Experimentally, NbI5 (phase not stated) has a formation enthalpy of -270.47 kJ/mol (298 K). r²SCAN+rVV10 gives niobium(V) iodide (NbI5) (P-1) an enthalpy of formation of -0.53 eV atom⁻¹.